{"compound": "polar Pca2₁ phase of ZrO2 with 12.5 cat.% Ce", "system": "(001) film at +2% biaxial strain, one quasi-random Zr28Ce4O64 cell, uniform polarization reversal with oxygen crossing the cation planes, through Pbcm", "method": "LDA", "remark": "the same calculation in r2SCAN+rVV10 missed its lab check; real films switch at far lower fields", "intrinsic coercive field from the path's steepest slope (forward) [MV/cm]": 12.7, "intrinsic coercive field from the path's steepest slope (backward) [MV/cm]": 12.6}